Computed values

HfZrCoSi2 (I-4m2) was studied in DFT-LDA, where its calculated bandgap energy equals 0.00 eV.
C18H15ClF3NO (P1) was studied in r2SCAN+D3(BJ), where its calculated bandgap energy equals 3.76 eV.
Within HSE06+D3(BJ), Hf2TaSe6 (C2/m) is found to have a calculated bandgap energy of 0.00 eV.
Within GGA-PBEsol, FeSi-type chromium monogermanide (-2% (001) biaxial strain) is found to have a calculated bandgap energy of 0.00 eV.
InSb (Cmcm) was studied in HSE12s, where its calculated bandgap energy equals 0.00 eV. In experiments on InSb (ZnS type, F-43m), the band gap is 0.17 eV (298 K).
CaPtAl2 (Cmcm) was studied in HSE, where its calculated bandgap energy equals 0.00 eV.
LaSeBr (Pnma) (on the lattice of LaSeCl) was studied in HSE, where its calculated bandgap energy equals 1.79 eV.
Within HSE, Cu3P2O8 (P-1) (remark: not the ground state) is found to have a calculated bandgap energy of 3.38 eV.